4H-SiC (P63mc) with N on 2.08% of the C sites (1.0×10²¹ cm⁻³), periodic array of neutral dopants, site beside 4 Si (quasi-cubic), at the undoped r2SCAN lattice, site symmetry 3m, no spin-orbit coupling; DFT-r2SCAN (remark: not checked against measurements; another form is close in energy, and other methods may prefer it); height of the Fermi level above the conduction band bottom: 0.348 eV
hexagonal GaN (P63mc) with Sn substituting for 2.78% of the Ga atoms (1.2×10²¹ cm⁻³), neutral dopants in a periodic supercell, undoped r2SCAN lattice parameters, without SOC; DFT-r2SCAN (remark: not checked against measurements); Fermi level relative to the conduction band minimum of the undoped host at the same electron concentration with a jellium background: 1.343 eV
InGaZnO4 (R3m) with Sn on 6.25% of the Ga sites (7.7×10²⁰ cm⁻³), crystal with Ga and Zn in separate layers, periodic array of neutral dopants, at the undoped r2SCAN lattice, no spin-orbit coupling; LAK on r2SCAN geometries (remark: not checked against measurements); Fermi energy measured from the bottom of the conduction band for rigid filling of the undoped host bands with as many electrons: 0.971 eV; N(E_F) of the undoped host with rigid bands filled to the same electron concentration: 1.5e+21 per eV per cm³
tellurium-doped 3C-SiC (F-43m) with [Te_C] = 4.5×10²⁰ cm⁻³ (0.926% of that sublattice), neutral dopants in a periodic supercell, undoped r2SCAN lattice parameters, without SOC; TASK on r2SCAN geometries (remark: not checked against measurements); Fermi level relative to the conduction band minimum of the undoped host at the same electron concentration with a jellium background: 0.502 eV
hexagonal ZnO (P63mc) with Sb substituting for 2.78% of the Zn atoms (1.2×10²¹ cm⁻³), regular array of uncharged dopant atoms, r2SCAN-optimized cell of the undoped host, site point group 3m, spin-orbit effects omitted; TASK on r2SCAN geometries (remark: not checked against measurements; another form is close in energy, and other methods may prefer it); Fermi energy measured from the bottom of the conduction band for rigid filling of the undoped host bands with as many electrons: 1.139 eV; N(E_F) of the undoped host with rigid bands filled to the same electron concentration: 2e+21 per eV per cm³
hexagonal ZnO (P63mc) with Ge substituting for 2.78% of the Zn atoms (1.2×10²¹ cm⁻³), neutral dopants in a periodic supercell, undoped r2SCAN lattice parameters, without SOC; DFT-r2SCAN (remark: not checked against measurements); Fermi energy measured from the bottom of the conduction band for rigid filling of the undoped host bands with as many electrons: 1.677 eV; N(E_F) of the undoped host with rigid bands filled to the same electron concentration: 3.1e+21 per eV per cm³
β-Ga2O3 (C2/m) with W on 1.67% of the Ga sites (6.3×10²⁰ cm⁻³), periodic array of neutral dopants, site beside 6 O, at the undoped r2SCAN lattice, site symmetry m, no spin-orbit coupling; LAK on r2SCAN geometries (remark: not checked against measurements; dopant states pin the Fermi level, so the carrier count is an estimate); height of the Fermi level above the conduction band bottom: 0.229 eV
Sb-substituted SnO2 (P42/mnm, 2.08% of the Sn sublattice, dopant concentration 5.7×10²⁰ cm⁻³), neutral dopants in a periodic supercell, undoped r2SCAN lattice parameters, without SOC; LAK on r2SCAN geometries (remark: not checked against measurements); height of the Fermi level above the conduction band bottom: 0.850 eV
zirconium-doped R3m InGaZnO4 with a dopant concentration of 3.1×10²¹ cm⁻³ (25% of the gallium sites), crystalline, Ga and Zn in distinct layers, ordered neutral dopants, lattice constants fixed at pristine r2SCAN values, SOC neglected; HSE06 on r2SCAN geometries (remark: not checked against measurements; the Fermi level is uncertain); height of the Fermi level above the conduction band bottom: 2.018 eV
GaAs (F-43m) with Te on 3.7% of the As sites (8.1×10²⁰ cm⁻³), periodic array of neutral dopants, at the undoped r2SCAN lattice, no spin-orbit coupling; LAK on r2SCAN geometries (remark: not checked against measurements; the sampled k-points may miss some valleys); height of the Fermi level above the conduction band bottom: 0.587 eV
Bi-doped Si (Fd-3m, 2.3×10²⁰ cm⁻³, 0.463 at.% substitutional Bi), neutral dopants in a periodic supercell, undoped r2SCAN lattice parameters, without SOC; TASK on r2SCAN geometries (remark: not checked against measurements); Fermi level relative to the conduction band minimum of the undoped host at the same electron concentration with a jellium background: 0.123 eV
SiGe (space group F-43m) doped with 3.7×10²⁰ cm⁻³ Bi occupying 1.56% of the Ge sublattice, ordered alloy, neutral dopants in a periodic supercell, undoped r2SCAN lattice parameters, without SOC; LAK on r2SCAN geometries (remark: not checked against measurements); Fermi level relative to the conduction band minimum of the undoped host at the same electron concentration with a jellium background: 0.145 eV